compound & symmetry & system & method & remark & result \\
\hline
hexagonal Be5Hf & P6/mmm & - & r2SCAN & - & E_f -0.25 eV/atom \\
tetragonal Hf3Ru2Pt & P4/mmm & cell parameters taken from Hf3Ru2Ni & r2SCAN & - & density of states N(E) averaged over approximately EF ± 0.2 eV 0.613 states/eV per atom \\
NaInCl4 & I-4 & - & PBEsol & doubtful: two programs disagree under PBEsol & volume per atom 33.9 A^3/atom \\
MgY2O4 & Cmcm & - & PBEsol+U & - & electron band mass 0.95 m_e \\
hexagonal Ca5Mg & P-6m2 & - & optB86b-vdW & - & density of states N(E) averaged over approximately EF ± 0.2 eV 1.252 states/eV per atom \\
LiYS2 & P-3m1 & - & WC & - & volume per atom 20.1 A^3/atom \\
tetragonal Li2BaTiO4 & I-42m & +0.75% uniaxial deformation along [001] & LDA & - & calculated energy gap 4.56 eV \\
tetragonal Sc3Ni2Zn & P4/mmm & - & MACE-MPA-0 (machine-learned potential) & - & E_f -0.46 eV/atom \\